Calculated properties

Q: What does hybrid DFT (HSE06) give for Ge on Ga's site next to Zn on Ga's site in beta-Ga2O3 (C2/m) (charge +1, spin 1/2, on the Ga site with 4 O at a mean 1.84 Å and the Ga site with 4 O at a mean 1.84 Å, about C1 symmetry, nucleus: Ga with 4 O at 1.81 to 1.91 Å, 1.91 Å from the atom with the most spin)?
A: The ⁶⁹Ga quadrupole coupling constant is 30.0 MHz, the quadrupole asymmetry parameter is 0.74, the Voronoi spin population of the atom is -0.006 electrons, the s-projected spin magnetization within the atom's PAW sphere is -0.004 electrons, the integrated p spin density inside the atomic PAW sphere is -0.008 electrons and the integrated d spin density inside the atomic PAW sphere is 0.004 electrons.

Task: estimate the DD-PBE0 on HSE06 geometries result for Auᵢ in α-gallium nitride (charge +2, spin 1/2, about Cs symmetry, nucleus: Ga with 4 N at 1.95 to 1.98 Å, 2.75 Å from the atom with the most spin) (remark: the sign means little, as η is near 1).
Answer: ⁶⁹Ga quadrupole coupling constant 8.90 MHz